Calculated properties

We ran DFT (PBEsol) on ordered Sn0.5Ge0.5C (R3m) and found that its computed electronic band gap is 1.17 eV.
When the Mg3SSeTe(11-20) surface (P3m1) (6.4 Å film) is calculated with PBE0@PBE, the ionization energy is 6.54 eV.